| Crystal | Space group | Case | Theory | Result |
|---|---|---|---|---|
| NiAs-type SnCu | P63/mmc | +0.5% uniaxial strain along [0001] | PBEsol | min. optical phonon freq. at Γ (imag. as negative) 115.2 cm^-1 |
| rhombohedral Ta2RuNiSi2 | R-3m | - | PET-OMat-S (machine-learned potential) | min. optical phonon freq. at Γ (imag. as negative) 117.1 cm^-1 |
| titanium dioxide-II | - | -1.5% uniaxial strain along [001], other dimensions held | SevenNet-l3i5+D3(BJ) (machine-learned potential) | min. optical phonon freq. at Γ (imag. as negative) 135.9 cm^-1 |
| Cu2ZnSnSe4 | I-42m | at 6 GPa | PBEsol | min. optical phonon freq. at Γ (imag. as negative) 41.38 cm^-1 |
| orthorhombic FeRuP | Amm2 | - | MACE-MPA-0 (machine-learned potential) | min. optical phonon freq. at Γ (imag. as negative) 91.09 cm^-1 |
| tetragonal TaGa3 | I4/mmm | - | PBE | min. optical phonon freq. at Γ (imag. as negative) 81.09 cm^-1 |
| wurtzite GaSb | P63mc | -1.5% uniaxial strain along [11-20], other dimensions held | SevenNet-0 (machine-learned potential) | min. optical phonon freq. at Γ (imag. as negative) 46.08 cm^-1 |
| tetragonal LaYAl2O6 | P4/mmm | - | PBEsol | min. optical phonon freq. at Γ (imag. as negative) -75.93 cm^-1; average ε_∞ 4.756 |